{"compound": "MgLaGa2Al", "space_group": "I-4m2", "system": "neutral Mg vacancy, 25-atom cell", "method": "DFT-HSE06", "density of states within about 0.4 eV of the Fermi level [states/eV per atom]": 0.317}
{"compound": "V4W3Cr", "space_group": "P4/mmm, No. 123", "system": "(110) slab, 8.5 Å film", "method": "DFT-PBEsol", "theoretical band gap [eV]": 0.00}
{"compound": "RbAsO2", "space_group": "Pbcm, No. 57", "method": "PBE0", "theoretical widest gap near the Fermi level [eV]": 5.901, "theoretical gap between filled and empty levels [eV]": 5.901}
{"compound": "Ti5AlSb2", "space_group": "I4/mcm, No. 140", "system": "(101) slab, 4.6 Å film", "method": "DFT-r2SCAN", "density of states within about 0.2 eV of the Fermi level [states/eV per atom]": 1.339}
{"compound": "Zr4TaNb4V3N4", "space_group": "I4mm, No. 107", "method": "SevenNet-l3i5 (machine-learned potential)", "volume [Å³/atom]": 14.8}
{"compound": "BaPb2F5I", "space_group": "P4/nmm, No. 129", "system": "(100) slab, 9.0 Å film", "method": "DFT-HSE06", "ionization energy [eV]": 6.94}
{"compound": "WMo4Si3", "space_group": "I4/mcm, No. 140", "method": "DFT-PBEsol", "energy of formation [eV/atom]": -0.42}
{"compound": "VOF", "space_group": "P41212", "system": "(001) surface, 12.1 Å film", "method": "DFT-PBEsol", "theoretical band gap [eV]": 0.00}
{"compound": "Ru2Co", "space_group": "P-3m1", "method": "MACE-MPA-0 (machine-learned potential)", "volume [Å³/atom]": 13.1}
{"compound": "SbAt3", "space_group": "R-3, No. 148", "system": "nanosheet, 1 layer", "method": "HSE03", "ionization energy [eV]": 6.11}
{"compound": "Fe4Co", "space_group": "P-3m1, No. 164", "method": "rMS-RPBEl", "density of states within about 0.4 eV of the Fermi level [states/eV per atom]": 1.423}
{"compound": "Be2Ru", "space_group": "P63/mmc, No. 194", "system": "(10-10) slab, 7.5 Å film", "method": "r²SCAN+SOC", "work function [eV]": 4.58}
{"compound": "InS", "space_group": "C2/m", "method": "r²SCAN+D3(BJ)", "shear modulus (Hill average) [GPa]": 16.97, "Young's modulus (Hill average) [GPa]": 43.09}
{"compound": "ordered Ba0.5Sr0.5CuO4", "space_group": "P1, No. 1", "method": "LDA+U", "mean electron mass [m_e]": 2.32}
{"compound": "MgHfRhGa", "space_group": "F-43m, No. 216", "system": "neutral H at an interstitial site, 32-atom cell, from the pure elements", "method": "DFT-r2SCAN", "defect formation energy [eV]": -0.02}
{"compound": "CuAu-type NiPt", "system": "Zn-for-Pt substitution, 1 in 16", "method": "PBEsol+DMFT", "largest lasting moment of a d shell in the paramagnet [μB]": 0.303, "largest instantaneous moment of a d shell [μB]": 1.062}